Computed values

Calculations on tetragonal SrEuSi4 (No. 119) with PBEsol yield a lattice parameter a of 4.282 Å, a c-axis length of 13.65 Å, a density of 4.670 g/cm³, a mean nearest-neighbor separation of 2.578 Å and a mean Eu–neighbor distance (12 nearest neighbors) of 3.189 Å.
Calculations on an isolated sheet of Sb2SSeTe (2L, parallel, top-layer Te over bottom-layer Se) with PBE+D3(BJ) yield a lattice parameter a of 4.045 Å, a mean nearest-neighbor separation of 2.856 Å, a thickness t measured between outermost atomic centres of 16.39 Å and a center-to-center interlayer distance of 9.526 Å.
Calculations on an isolated sheet of tantalum disulfide (bilayer, 180° twist, S on top of S) with PBE+D3(BJ) yield a lattice parameter a of 3.307 Å, a mean nearest-neighbor separation of 2.471 Å, a thickness t measured between outermost atomic centres of 9.632 Å and a center-to-center interlayer distance of 6.489 Å.
With PBE+D3(BJ), we obtain for an isolated sheet of titanium diselenide (double layer, interlayer rotation 180°, Se at the Ti top site) a lattice parameter a of 3.475 Å, a mean nearest-neighbor separation of 2.545 Å, a thickness t measured between outermost atomic centres of 9.223 Å and a center-to-center interlayer distance of 6.084 Å.
Calculations on a sheet of ZrSSe (two layers, turned 180°, Se over Zr) with PBE+D3(BJ) yield a lattice parameter a of 3.692 Å, a mean nearest-neighbor separation of 2.598 Å, a thickness t measured between outermost atomic centres of 9.034 Å and a center-to-center interlayer distance of 5.987 Å.
With PBE+D3(BJ), we obtain for an isolated sheet of Bi2SeTe2 (2L, parallel, top-layer Te over bottom-layer Se) a lattice parameter a of 4.275 Å, a mean nearest-neighbor separation of 3.049 Å, a thickness t measured between outermost atomic centres of 17.18 Å and a center-to-center interlayer distance of 9.941 Å.
Calculations on tetragonal PbSnSeTe (No. 123) with PBEsol yield a lattice parameter a of 4.406 Å, a c-axis length of 6.199 Å, a density of 7.346 g/cm³, a mean nearest-neighbor separation of 3.100 Å and a mean Te–neighbor distance (6 nearest neighbors) of 3.110 Å.
With PBE+D3(BJ), we obtain for a sheet of SnS2 (two layers, parallel, S over Sn) a lattice parameter a of 3.666 Å, a mean nearest-neighbor separation of 2.583 Å, a thickness t measured between outermost atomic centres of 8.900 Å and a center-to-center interlayer distance of 5.938 Å.
Calculations on monoclinic Mo4SeTe7 (No. 6) with rev-vdW-DF2 yield a lattice parameter a of 6.067 Å, a lattice parameter b of 3.505 Å, a c-axis length of 13.98 Å, a density of 7.574 g/cm³, a mean nearest-neighbor separation of 2.684 Å and a lattice angle β of the conventional cell of 90.04 degrees.
With PBE+D3(BJ), we obtain for an isolated sheet of ScSbSeTe2 (double layer, interlayer rotation 180°, Te at the Se top site) a lattice parameter a of 4.054 Å, a mean nearest-neighbor separation of 2.874 Å, a thickness t measured between outermost atomic centres of 16.85 Å and a center-to-center interlayer distance of 9.945 Å.
Calculations on an isolated sheet of Sb2SeTe2 (double layer, interlayer rotation 180°, Se at the Sb top site) with PBE+D3(BJ) yield a lattice parameter a of 4.164 Å, a mean nearest-neighbor separation of 2.950 Å, a thickness t measured between outermost atomic centres of 17.23 Å and a center-to-center interlayer distance of 9.950 Å.
Calculations on MnCoPtNi (Pmmm) with PBE yield a lattice parameter a of 3.687 Å, a lattice parameter b of 3.697 Å, a c-axis length of 3.720 Å, a density of 12.04 g/cm³, a mean nearest-neighbor separation of 2.611 Å and a mean Mn–neighbor distance (12 nearest neighbors) of 2.617 Å.